Computed values

DD-PBE0 on HSE06 geometries run on diamond cubic Si (Fd-3m), N on Si's site, charge 0, spin 1/2, about C3v symmetry, nucleus: N with 3 Si at 1.84 Å, part of the defect, 3.14 Å from the atom with the most spin finished: isotropic ¹⁴N hfcc = 36.9 MHz, ¹⁴N dipolar HFCC A_dip (A∥ = A_iso + 2A_dip) = 1.95 MHz, ¹⁴N nuclear quadrupole coupling constant = -2.93 MHz, spin-up minus spin-down electron count in the atom's Voronoi cell = 0.069 electrons
transition-state theory on rev-vdW-DF2//r2SCAN+rVV10 run on amorphous WO3, OH coverage 4.1 nm⁻² (native WOx model), reaction O-H* + Ru(C6H6)(chd) → O-Ru(chd)(C6H6·H)* (Ru(C6H6)(chd) = (benzene)(1,3-cyclohexadiene)ruthenium), 1.46 nm² cell, gas at 10 Pa (remark: this method missed its lab check on sticking probabilities; a lower path may exist; one patch of a glass that a learned potential made; the product can fall back, so it assumes a further step that takes 1 s; with estimated vibrations) finished: log10(net TOF / s⁻¹) at 150 °C, without competing reactions = -8.6, log10(net TOF / s⁻¹) at 250 °C, without competing reactions = -9.9, log10(net TOF / s⁻¹) at 350 °C, without competing reactions = -10.8, log10(net TOF / s⁻¹) at 450 °C, without competing reactions = -11.4
ωB97X-D3(BJ) run on gaseous ZrCl3(Me-amd)⁻, doublet, anion of: trichloro(N,N'-dimethylacetamidinato)zirconium finished: Zr Hirshfeld charge = 0.41 e, minimum Hirshfeld atomic charge q(Cl) = -0.38 e, highest Hirshfeld charge on any Cl atom = -0.34 e, Hirshfeld charge on the N,N'-dimethylacetamidinato ligand = -0.30 e, Hirshfeld spin population on the Zr atom = 0.75, lowest Hirshfeld spin population on a single Cl atom = 0.03
RPBE//rev-vdW-DF2 run on reaction Ir(acac)(CO)2(g) + 2 AlCl3(g) + 2 H2(g) → IrAl(s) + Al(acac)Cl2(g) + 2 CO(g) + 4 HCl(g), acac: acetylacetonate (remark: this method missed its lab check, putting depositions too far uphill) finished: reaction energy without zero-point or thermal corrections = 1.24 eV, reaction free energy at 200 °C with each gas at 1 bar = -0.12 eV, reaction free energy at 300 °C with each gas at 1 bar = -0.39 eV, reaction free energy at 400 °C with each gas at 1 bar = -0.66 eV
HISS run on O_i in low-density a-InGaZnO4 (ρ = 5.53 g/cm³), at a site where it rests at charge 0 as a peroxide ion, with O bonded to Zn at 2.05 Å, Zn at 2.05 Å, Zn at 2.35 Å, and O bonded to Zn at 2.14 Å, In at 2.20 Å, In at 2.26 Å (remark: a learned potential made the glass; not checked against measurements, and a related check on crystals missed; one site in one model) finished: trap depth E_c − E_t (2−/0) = 1.36 eV, trap level E_t − E_v (2−/0) = 2.08 eV
PBEsol on rescaled r2SCAN geometries run on RhAl (rhodium aluminide) (Pm-3m), one C atom captured by the Rh monovacancy, C next to 4 Al and 1 Rh, including the vacancy's formation, C taken from diamond, removed Rh referred to the pure element (remark: not checked against measurements) finished: E_sol (no ZPE) = 5.00 eV
DFT (PBEsol) run on wurtzite AlN alloyed with Li and Ti at 4.17% and 8.33% of the cation sites, respectively, stress-free, one quasi-random Al42Ti4Li2N48 cell (remark: not checked against measurements) finished: lattice constant a = 3.137 angstrom, c lattice parameter = 4.980 angstrom
scalar-relativistic r2SCAN run on single gas-phase pair of neutral Si and Y atoms, lowest electronic state found finished: highest occupied molecular orbital (HOMO) energy at r = 1.8 Å = -3.54 eV, highest occupied molecular orbital (HOMO) energy at r = 2 Å = -3.93 eV, highest occupied molecular orbital (HOMO) energy at r = 2.2 Å = -3.67 eV
scalar-relativistic r2SCAN run on single gas-phase pair of neutral B and Tl atoms, lowest electronic state found, the interaction energy over the bare nuclei's repulsion (remark: not checked against measurements; lacks spin-orbit coupling, which matters here) finished: screening function at an interatomic distance of 0.8 Å = 0.0188, screening function at an interatomic distance of 0.9 Å = 0.0131, screening function at an interatomic distance of 1 Å = 0.00918, screening function at an interatomic distance of 1.1 Å = 0.00646, screening function at an interatomic distance of 1.2 Å = 0.00450, screening function at an interatomic distance of 1.3 Å = 0.00306
TASK on r2SCAN geometries run on Tl-doped SiGe (F-43m, 6.25% of Si sites substituted, 1.5×10²¹ cm⁻³), ordered alloy, periodic array of neutral dopants, at the undoped r2SCAN lattice, no spin-orbit coupling (remark: not checked against measurements) finished: free-hole count per dopant = 1
RPBE on r2SCAN geometries run on single interstitial Ru atom in a-Ta50C25N25, relaxed from the largest voids, mean over sites (remark: not checked against measurements; a learned potential made the glass; the glass settled further at some sites) finished: solution energy with bulk ruthenium as the reference state = 0.44 eV
r2SCAN-D4//ωB97X-D3(BJ) run on the gas-phase dissociative ionization e⁻ + HfCl(NH2) → HfCl + NH2⁺ + 2 e⁻ (remark: not checked against measurements; the spin-orbit correction may lower a closed shell slightly too much) finished: minimum energy thermochemically required for the reaction at 0 K = 15.63 eV
PBEsol on r2SCAN+rVV10 geometries run on shorted FeCAP made of (001)-oriented Pca21 Hf0.5Zr0.5O2 and (111)-oriented, titanium-terminated TiN electrodes, 8 cation planes thick, ordered alloy, rock-salt TiN strained to fit the film, abrupt single-domain model, polarization counted from cubic fluorite, with 1/6 O added for each outermost cation at its top interface, polarized away from the top interface (remark: the same calculation in HSE06 missed its lab check; the film became distorted at an interface) finished: φ_Bn at the interface where P points from the electrode into the film = 0.65 eV, electron SBH at the interface on the head side of the polarization vector = 0.46 eV, Φ_p (P pointing away from the interface) = 3.36 eV, p-type SBH (polarization into the interface) = 3.56 eV
r2SCAN ΔSCF on r2SCAN+rVV10 geometries run on bare, unpassivated (110) NiAl, O atom (in OS; bonded to S, and to Al of the surface) of reacted SOCl2 (split into OS (on Al and Ni) and 2 × Cl (on Al and Ni)), coverage 1.08 per nm² (remark: not checked against measurements; other products may be lower) finished: O 1s binding energy shift relative to O bonded to S in gas-phase SOCl2 (work function of the adsorbate-free surface added) = -4.35 eV, initial-state term of ΔE_B(O 1s) relative to O attached to S in SOCl2 gas, after adding the work function Φ of the adsorbate-free surface = -1.30 eV, final-state relaxation contribution to the O 1s chemical shift from oxygen bonded to sulfur in the free SOCl2 molecule, vacuum-referenced by adding the adsorbate-free surface's work function = -3.05 eV
r2SCAN + defect scattering theory run on ZrSi2 (zirconium disilicide) (Cmcm), Zr monovacancy (V_Zr) (remark: not checked against measurements) finished: Δρ_0,avg/c in the dilute limit = 44.7 μΩ cm per at.%, a-axis residual resistivity per atomic percent in the dilute limit = 33.0 μΩ cm per at.%, b-axis residual resistivity per atomic percent in the dilute limit = 74.4 μΩ cm per at.%, c-axis residual resistivity per atomic percent in the dilute limit = 26.6 μΩ cm per at.%
r2SCAN+rVV10 with HSE06 band edges + a hydrogenic model with r2SCAN's band mass run on InAs (indium arsenide), Mg atom occupying an In lattice site (Mg_In), in the growth that favours it most, with chemical potentials relative to the elements of -1.26 eV for Mg and -0.66 eV for In (remark: not checked against measurements) finished: formation energy in the 0 charge state with the Fermi level at the valence band maximum = 0.84 eV
rev-vdW-DF2//r2SCAN+rVV10 run on amorphous SiO2 with 4.1 OH per 100 Å² of surface, reaction SiMe2(nBu)(NMe2) → SiC8H21N(H)* (in which the surface's O-H bond parts, with what it took from the surface in brackets; SiMe2(nBu)(NMe2) = butyl(dimethylamino)dimethylsilane), 1.45 nm² cell (remark: not checked against measurements; one patch of a glass that a learned potential made; the slab has a lower form) finished: reaction energy with the products still adsorbed, referenced to the separated reactants = -1.49 eV
HSE06 on r2SCAN geometries run on amorphous Ga-Zn-O with Ga:Zn = 2:1, Ga atom (bonded to 5 O; 2.43 Å from the defect) at interstitial H (charge +1; as a hydroxyl; nearest metals Ga at 2.4 Å, Ga at 2.5 Å, Zn at 2.8 Å, Zn at 2.9 Å and Zn at 3.3 Å) (remark: such values missed their lab check; a learned potential made the glass; includes a lasting rearrangement of the glass) finished: gallium-71 quadrupolar coupling C_Q = 16.6 MHz
DD-RSH-CAM run on tetragonal BaTiO3 (P4mm), Ni on Ti's site (remark: the perfect host is probably unstable at 0 K; this charge state isn't settled) finished: nearest-neighbour Ni–O distance, charge state -4 = 2.08 angstrom, off-centre displacement of the Ni atom at charge -4 = 0.08 angstrom
DFT (r2SCAN) run on In-Ga-Zn oxide (amorphous, 4:1:1 metal atomic ratio), Ga atom (bonded to 5 O; 3.75 Å from the defect) at an O vacancy (charge +2; the missing O was bonded to 3 In and 1 Ga; nearest metals Ga at 2.1 Å, In at 2.5 Å, In at 2.5 Å, In at 2.6 Å and Zn at 2.8 Å) (remark: not checked against measurements; a learned potential made the glass; without the cell's charged background, about 0.2 eV higher per unit of positive charge; with the core hole its sign may differ) finished: Ga 1s binding energy shift in the initial-state approximation, relative to the Ga mean in the pristine film = 0.36 eV, Ga 1s binding energy shift in the initial-state approximation, relative to the same atom without the defect = 0.11 eV
DD-PBE0 on HSE06 geometries run on baddeleyite (zirconia), C in an interstitial position (C_i), charge +3, spin 1/2, about C1 symmetry, nucleus: Zr with 7 O at 2.03 to 2.25 Å and 1 C at 2.65 Å, 2.65 Å from the atom with the most spin (remark: this charge is never the stable one; the sign means little, as η is near 1) finished: ⁹¹Zr quadrupole coupling constant C_Q = -35.8 MHz
DFT (PBEsol) run on Σ99 (7 7 10)[1-10] symmetric tilt grain boundary in bcc Ta (remark: not checked against measurements; may depend on the cell's size) finished: work of separation = 4.70 J/m2
CCSD(T)//ωB97X-D3(BJ) run on gas-phase bond fission of SiHFCl yielding SiFCl + H (remark: not checked against measurements) finished: 0 K bond dissociation energy = 1.87 eV
TASK run on oxygen interstitial close to the amorphous HfO2/amorphous In3GaZn2O8 interface, 5.8 Å into the amorphous In3GaZn2O8 from interface 2, bonded to 1 O at charge +2, bonded to 1 Ga + 2 In + 1 Zn at charge -2 (remark: one site in one model; a metastable level in HSE06; the glass itself may hold the carrier; the defect moves or rebonds away from this site; not converged with the cell's size; the same calculation in HSE06 missed its lab check) finished: ε(-1/-2) − E_VBM, a-In3GaZn2O8 = 0.57 eV